First-principles data

formula & symmetry & case & theory & remark & result \\
\hline
RhAsTe & Pmn2₁ & - & PET-OMAD-S (machine-learned potential) & - & shear modulus (VRH average) 54.68 GPa; polycrystalline Young's modulus (Hill) 142.4 GPa; polycrystalline Poisson's ratio ν (Hill average) 0.302; polycrystalline P-wave velocity 4.814 km/s; isotropic aggregate VS 2.562 km/s; Debye temperature ΘD from the average sound velocity 312.4 K \\
Ca2CdI5Br & Cm & - & r2SCAN+D3(BJ) & doubtful & hole eff. mass (directional harmonic avg.) 0.845 m₀ \\
GeBi2Se4 & R3m & - & LDA & - & volume per atom 26 A^3/atom \\
Pb4SnSe3Te2 & R3m & - & optB88-vdW & - & volume per atom 33 A^3/atom \\
LiAg₂SO₄F & P4̄2m & - & MS-B86bl & - & electron band mass 0.50 m₀ \\
SrBiAsO₆ & P312 & biaxially strained by +2.4% in the (0001) plane & PBEsol & - & lowest q = 0 optical phonon frequency ν_opt (minus sign if imaginary) 109.8 1/cm \\
K₂ThBr₆ & P3̄1m & under uniaxial strain of -1% in the [112̄0] direction & r2SCAN+D3(BJ) & - & calculated bandgap energy 4.5 eV \\
ZnVF₆ & P312 & at the lattice parameters of ZnNbF₆ & HSE06 & - & max. atomic spin moment ms 0.966 μB \\